Compound & System & Functional & Remark & Result \\
\hline
*CH2C(C)O → *CHC(C)O + *H over Mo(321) & - & harmonic transition-state theory on rev-vdW-DF2 & this method missed its lab check on barriers & log10(k_f/s⁻¹) at 200 °C 8.8; log10(k_f/s⁻¹) at 300 °C 9.6; log10(k_f/s⁻¹) at 400 °C 10.1; log10 of the reverse rate constant in s⁻¹ at 300 °C, per site at unit coverages 4.5 \\
the reaction C2H5* → CH3* + CH2* on Ru(0001) & - & harmonic transition-state theory on r2SCAN+rVV10//rev-vdW-DF2 & the same calculation in rev-vdW-DF2 missed its lab check on barriers & log10(k_f/s⁻¹) at 200 °C 3.9; log10(k_f/s⁻¹) at 300 °C 5.6; log10(k_f/s⁻¹) at 400 °C 6.8; log10 of the reverse rate constant in s⁻¹ at 300 °C, per site at unit coverages 0.3 \\
decomposition of adsorbed BOC(CF3)(CHC(CF3)(O)) to adsorbed hexafluoroacetylacetonate and an adsorbed boron atom on Rh(211) & hfac: hexafluoroacetylacetonate & harmonic transition-state theory on RPBE//rev-vdW-DF2 & the barrier may be too low, as DFT didn't follow the whole path & log10(k_f/s⁻¹) at 200 °C 3.0; log10(k_f/s⁻¹) at 300 °C 4.9; log10(k_f/s⁻¹) at 400 °C 6.2; log10 of the reverse rate constant in s⁻¹ at 300 °C, per site at unit coverages 9.4 \\
surface step SiH3OC(CF3)(CHC(CF3)(O))* → SiH2OC(CF3)(CHC(CF3)(O))* + H* on the Ir(211) surface & - & harmonic transition-state theory on r2SCAN+rVV10//rev-vdW-DF2 & the same calculation in rev-vdW-DF2 missed its lab check on barriers; it probably has a faster way to split; the saddle is mainly another motion than the bond's breaking & log10(k_f/s⁻¹) at 200 °C 12.0; log10(k_f/s⁻¹) at 300 °C 12.1; log10(k_f/s⁻¹) at 400 °C 12.1; log10 of the probability of reaction per surface impingement from the gas at 300 °C 0.0 \\